Computed values

HSE06 hybrid DFT gives a neutral missing Y atom in monoclinic Sc$_{2}$YN$_{3}$ (space group P2$_{1}$/m) (24-atom cell) a computed widest DOS gap near the Fermi level E$_{F}$ of 1.385 eV and a computed HOMO-LUMO energy gap ΔE$_{HL}$ of 0.000 eV.
PBEsol+SOC gives a Rh atom occupying a Sn lattice site in orthorhombic SrSnO$_{3}$ (strontium tin oxide) (space group Imma) (25% Rh) a computed widest DOS gap near the Fermi level E$_{F}$ of 0.661 eV and a computed HOMO-LUMO energy gap ΔE$_{HL}$ of 0.000 eV. When undoped SrSnO3 (Pnma) is measured, the band gap is 4.16 eV.
DD-RSH-CAM predicts that monoclinic HgSr$_{2}$O$_{2}$Br$_{2}$ (space group C2/m) has a computed widest DOS gap near the Fermi level E$_{F}$ of 5.834 eV and a computed HOMO-LUMO energy gap ΔE$_{HL}$ of 5.834 eV.
HSE12s gives a Gd atom occupying a Sc lattice site (site 1 of 2) in cubic scandium(III) oxide (1 in 16) a computed widest DOS gap near the Fermi level E$_{F}$ of 6.030 eV, a computed HOMO-LUMO energy gap ΔE$_{HL}$ of 6.030 eV, a cell spin magnetic moment of 7 μB and a largest single-site spin moment (m$_{max}$) of 6.939 μB. When undoped Sc2O3 (Ia-3) is measured, the band gap is 5.9 eV (single crystal).
B3LYP gives a Ge atom occupying a Pb lattice site (site 1 of 3) in trigonal Sn$_{2}$Pb$_{3}$MgS$_{6}$ (space group P3m1) (1 in 9) a computed widest DOS gap near the Fermi level E$_{F}$ of 1.155 eV and a computed HOMO-LUMO energy gap ΔE$_{HL}$ of 1.155 eV.
HSE06 hybrid DFT gives a neutral O interstitial in MnWO4 (space group Cmcm) (36-atom cell) (remark: not the ground state) a computed widest DOS gap near the Fermi level E$_{F}$ of 1.920 eV, a computed HOMO-LUMO energy gap ΔE$_{HL}$ of 1.920 eV, a cell spin magnetic moment of 28 μB and a largest single-site spin moment (m$_{max}$) of 4.384 μB.
HSE06 hybrid DFT gives a Si atom occupying a C lattice site in monoclinic CdC$_{2}$O$_{4}$ (cadmium(II) oxalate) (space group P2$_{1}$/c) (1 in 8) a computed widest DOS gap near the Fermi level E$_{F}$ of 4.377 eV and a computed HOMO-LUMO energy gap ΔE$_{HL}$ of 4.377 eV.
HSE06 hybrid DFT predicts that a neutral Se vacancy (site 2 of 2) in MgZn5Se2Te4 (space group P3m1) (36-atom cell) has a computed widest DOS gap near the Fermi level E$_{F}$ of 1.986 eV and a computed HOMO-LUMO energy gap ΔE$_{HL}$ of 1.986 eV.